Simulation summary

Calculations on BaSr6 (P-1) with r2SCAN yield an elastic stiffness constant C45 of 2.3 GPa, an elastic stiffness constant C46 of -2.7 GPa and an elastic stiffness constant C56 of -0.1 GPa. With r2SCAN+U, we obtain for Mg7NiSi4O16 (P-1) an elastic stiffness constant C24 of 0.0 GPa, an elastic stiffness constant C25 of 0.1 GPa, an elastic stiffness constant C26 of -0.2 GPa, an elastic stiffness constant C34 of 0.0 GPa, an elastic stiffness constant C35 of -0.5 GPa and an elastic stiffness constant C36 of 0.5 GPa. Calculations on Gd3MgO (Pm-3m) with r2SCAN yield an elastic stiffness constant C11 of 112 GPa, an elastic stiffness constant C12 of 44.2 GPa and an elastic stiffness constant C44 of 44.2 GPa. Calculations on Y2MgNi2 (Cmmm) with r2SCAN yield an elastic stiffness constant C11 of 95.7 GPa, an elastic stiffness constant C12 of 52.2 GPa, an elastic stiffness constant C13 of 60.6 GPa, an elastic stiffness constant C22 of 87.2 GPa, an elastic stiffness constant C23 of 44.2 GPa and an elastic stiffness constant C33 of 97.2 GPa. Calculations on Mn2Si (Pnma) with r2SCAN yield an elastic stiffness constant C11 of 182 GPa, an elastic stiffness constant C12 of 144 GPa, an elastic stiffness constant C13 of 75.1 GPa, an elastic stiffness constant C22 of 289 GPa, an elastic stiffness constant C23 of 74.6 GPa and an elastic stiffness constant C33 of 266 GPa. Calculations on Ba4Ru3O10 (I4/mmm) with r2SCAN yield an elastic stiffness constant C11 of 283 GPa, an elastic stiffness constant C12 of 91.2 GPa, an elastic stiffness constant C13 of 78.2 GPa, an elastic stiffness constant C33 of 246 GPa, an elastic stiffness constant C44 of 58.7 GPa and an elastic stiffness constant C66 of 82.8 GPa. With r2SCAN, we obtain for praseodymium orthoborate (Pnma) an elastic stiffness constant C44 of 70.5 GPa, an elastic stiffness constant C55 of 70.7 GPa and an elastic stiffness constant C66 of 42.8 GPa. Calculations on Ni2RhPtGe2 (P4mm) with r2SCAN yield an elastic stiffness constant C11 of 255 GPa, an elastic stiffness constant C12 of 182 GPa, an elastic stiffness constant C13 of 168 GPa, an elastic stiffness constant C33 of 341 GPa, an elastic stiffness constant C44 of 56.9 GPa and an elastic stiffness constant C66 of 95.7 GPa. With r2SCAN, we obtain for ScMn5Ga7 (Imm2) an elastic stiffness constant C44 of 39.3 GPa, an elastic stiffness constant C55 of 47.1 GPa and an elastic stiffness constant C66 of 44.9 GPa. Calculations on Sc2InSe4 (Cmcm) with r2SCAN yield an elastic stiffness constant C44 of 30.4 GPa, an elastic stiffness constant C55 of 13.9 GPa and an elastic stiffness constant C66 of 35.6 GPa. Calculations on Sc4As3Se (Cmmm) with r2SCAN yield an elastic stiffness constant C11 of 169 GPa, an elastic stiffness constant C12 of 33.6 GPa, an elastic stiffness constant C13 of 69.3 GPa, an elastic stiffness constant C22 of 210 GPa, an elastic stiffness constant C23 of 33.8 GPa and an elastic stiffness constant C33 of 171 GPa. With r2SCAN, we obtain for SrCu2Ge2 (I4/mmm) an elastic stiffness constant C11 of 163 GPa, an elastic stiffness constant C12 of 26.0 GPa, an elastic stiffness constant C13 of 52.4 GPa, an elastic stiffness constant C33 of 137 GPa, an elastic stiffness constant C44 of 48.8 GPa and an elastic stiffness constant C66 of 36.4 GPa. Calculations on Ba2MgIn2Sb4 (C2/m) with r2SCAN+rVV10 yield an elastic stiffness constant C46 of 5.4 GPa. With r2SCAN, we obtain for HfTa2B6 (P6/mmm) an elastic stiffness constant C11 of 624 GPa, an elastic stiffness constant C12 of 120 GPa, an elastic stiffness constant C13 of 183 GPa, an elastic stiffness constant C33 of 454 GPa and an elastic stiffness constant C44 of 245 GPa. With r2SCAN+rVV10, we obtain for La2GeI2 (R-3m) an elastic stiffness constant C11 of 60.9 GPa, an elastic stiffness constant C12 of 16.8 GPa, an elastic stiffness constant C13 of 11.8 GPa, an elastic stiffness constant C33 of 30.6 GPa, an elastic stiffness constant C44 of 9.5 GPa and an elastic stiffness constant C14 of -4.1 GPa. With r2SCAN, we obtain for RuIr (Pmma) an elastic stiffness constant C11 of 708 GPa, an elastic stiffness constant C12 of 210 GPa, an elastic stiffness constant C13 of 209 GPa, an elastic stiffness constant C22 of 652 GPa, an elastic stiffness constant C23 of 209 GPa and an elastic stiffness constant C33 of 642 GPa.